Within DFT-PBE, Ge3Si5C4 [Pm] (-1.2% biaxial strain in the (100) plane) is found to have a computed band gap of 0.0 eV.